DFT results

Crystal & Case & Theory & Theoretical energy gap [eV] \\
\hline
MgH$_{2}$O$_{2}$ & 2D slab & HSE06@PBE & 5.00 \\